Simulation summary

In2PAs [P3m1], (11-20) surface, 6.3 Å film; GGA-PBEsol; IP: 5.36 eV
C1 Mg2 O1 Sr1 (11-20) [P3m1], d_slab = 3.7 Å; GGA-PBEsol; IP: 3.01 eV
Mg2Cd2HgTeSe4 [C2], (100) surface, 4.8 Å film; GGA-PBEsol; IP: 5.71 eV
anti-CdCl2-type dicesium oxide (11-20), d_slab = 6.2 Å; GGA-PBEsol; IP: 2.41 eV
Al1 Ga2 In1 Sb4 (11-20) [R3m], d_slab = 8.8 Å; GGA-PBE; IP: 4.58 eV
Ga3 In1 P4 (11-20) [P3m1], d_slab = 7.9 Å; r²SCAN; IP: 5.72 eV
S1 Te1 W1 [Cm], free-standing 2D crystal, 2L; r²SCAN+D3(BJ)-ATM (remark: doubtful); IP: 5.37 eV
Ba3 O6 Sc2 (101) [I4/mmm], d_slab = 12.1 Å; r²SCAN+rVV10; IP: 4.40 eV
NbN [I41md], (110) surface, 7.2 Å film; HSE06@PBE; IP: 2.80 eV
β-plumbous oxide [Pbcm], free-standing 2D crystal, 1-layer slab; r²SCAN+rVV10; IP: 5.07 eV
hexagonal cesium cadmium tribromide (10-10), d_slab = 6.8 Å; TPSS; IP: 5.89 eV
O4 Si1 Sn1 (010) [Cmmm], d_slab = 9.7 Å; GGA-PBE; IP: 6.79 eV